{"compound": "subsurface interstitial H under the Si-terminated C49-TiSi2(021) surface", "system": "axes a < c < b, the most weakly bound atom of an adsorbed layer of 9.8 H atoms/nm² (8 per cell), with the others left on the surface, most stable site up to 2.37 Å deep", "method": "r2SCAN+rVV10 on rescaled rev-vdW-DF2 geometries", "remark": "the same calculation in rev-vdW-DF2 missed its lab check on pure metals; the real surface would probably be partly covered by its own adatoms; metastable, as a structure with another adatom moved lies lower", "energy relative to H on the surface [eV]": 1.07}
{"compound": "interstitial H atom beneath the Pt(111) surface", "system": "hydrogen overlayer of 10.6 atoms/nm² (5 per cell), most loosely bound atom at its most stable interstitial site within a depth of 2.15 Å, others left adsorbed", "method": "RPBE on rescaled rev-vdW-DF2 geometries", "remark": "the same calculation in rev-vdW-DF2 missed its lab check on pure metals", "energy relative to H on the surface [eV]": 0.66}
{"compound": "subsurface interstitial H in the ferromagnetic Ni(100) slab", "system": "H coverage of 1.8 atoms/nm², most favorable site 2.15 to 4.3 Å beneath the surface", "method": "BEEF-vdW on rescaled rev-vdW-DF2 geometries", "remark": "the same calculation in rev-vdW-DF2 missed its lab check on pure metals", "energy relative to H on the surface [eV]": 0.56}
{"compound": "interstitial H atom beneath the Ru(10-10) surface", "system": "most favorable subsurface site in the 2.15–4.3 Å depth range for the most weakly adsorbed atom at a coverage of 10.1 H atoms per nm² (7 per supercell), the rest left on the surface", "method": "RPBE on rescaled rev-vdW-DF2 geometries", "remark": "the same calculation in rev-vdW-DF2 missed its lab check on pure metals", "energy relative to H on the surface [eV]": 0.74}